Compound & Space group & System & Method & Remark & Result \\
\hline
rutile GeO2 & P42/mnm & Au substituting for Ge, 1 in 16 & PBEsol & - & total spin magnetic moment of the cell 1 μB; max. atomic spin moment m_s 0.409 μB \\
MnMoWV & F-43m & Sb(V), substitution level 1/8 & r²SCAN & doubtful: the moment doesn't fit the electron count, so bands are partly filled on this k-mesh & total spin magnetic moment of the cell 7.111 μB; max. atomic spin moment m_s 2.804 μB \\
MoW3S5Te3 & P3m1 & V(S)^{×} (site 1 of 5), 36-atom simulation cell & MS1 & doubtful & total spin magnetic moment of the cell 0.113 μB; max. atomic spin moment m_s 0.039 μB \\
In3ScS6 & P21/m & V(In)^{×} (site 2 of 3), 40-atom simulation cell & LDA & doubtful & total spin magnetic moment of the cell 0.320 μB; max. atomic spin moment m_s 0.088 μB \\
MnCu2SiS4 & I-42m & V(Si)^{×}, 32-atom simulation cell & PBEsol & - & total spin magnetic moment of the cell 16 μB; max. atomic spin moment m_s 4.003 μB \\
PdV2 & Fd-3m & Co(Pd), substitution level 1/8 & GAM & doubtful & total spin magnetic moment of the cell 2.974 μB \\
AlAgMg2Te4 & I-42m & Ti(Al), substitution level 1/5 & PBEsol+SOC & - & total spin magnetic moment of the cell 1.003 μB; max. atomic spin moment m_s 0.876 μB; largest orbital moment magnitude on any atom 0.023 μB \\
CsTlCl2 & R3m & Cd substituting for Tl, 25% Cd & r²SCAN+SOC & - & total spin magnetic moment of the cell 0.998 μB; max. atomic spin moment m_s 0.321 μB; largest orbital moment magnitude on any atom 0.002 μB \\
NaIBr2 & P63/mmc & Te(Br), substitution level 1/16 & EV93 & - & total spin magnetic moment of the cell 1.009 μB; max. atomic spin moment m_s 0.321 μB \\
Pb5Sn2Se7 & Immm & neutral Sn-on-Se antisite (site 4 of 4), 28-atom cell & r²SCAN & doubtful: the moment doesn't fit the electron count, so bands are partly filled on this k-mesh & total spin magnetic moment of the cell 0.816 μB; max. atomic spin moment m_s 0.193 μB \\
perovskite SnSrO3 & Pnma & Ag(Sr), substitution level 1/8 & LDA & - & total spin magnetic moment of the cell 1.001 μB; max. atomic spin moment m_s 0.334 μB \\
RhKTe2 & R3m & Sn(Rh), substitution level 1/7 & r²SCAN & doubtful: the moment doesn't fit the electron count, so bands are partly filled on this k-mesh & total spin magnetic moment of the cell 0.798 μB; max. atomic spin moment m_s 0.080 μB \\